DFT results

Formula & Space group & Method & Cell parameter a [Å] & Length of lattice vector b [Å] & c [Å] & Calculated density [g/cc] & Nearest-neighbor distance averaged over all atoms [Å] & Shortest Ag–neighbor distance in the first coordination shell [Å] \\
\hline
Co2Ag3Cu3 & Amm2 & DFT-PBEsol & 2.667 & 11.79 & 6.707 & 9.957 & 2.530 & 2.637 \\